DFT results

Calculations on tetragonal calcium hafnium sulfide (Ca2HfS4) (I4/mmm, No. 139) with PET-OMat-S (machine-learned potential) (remark: without LO-TO splitting) yield an ω_max(Γ) of 389 cm⁻¹. With MACE-MPA-0 (machine-learned potential), we obtain for hexagonal Ba-Ag compound BaAg2 (P6/mmm, No. 191) (remark: without LO-TO splitting) an ω_max(Γ) of 117 cm⁻¹. With r2SCAN, we obtain for monoclinic BiIn2SbSe4 (P2/m, No. 10) (+1.6% biaxial strain in the (001) plane) (remark: without LO-TO splitting) an ω_max(Γ) of 133 cm⁻¹. Calculations on hexagonal Zr-Os-Ga compound ZrOsGa (P-62m, No. 189) with SevenNet-l3i5 (machine-learned potential) (remark: without LO-TO splitting) yield an ω_max(Γ) of 252 cm⁻¹.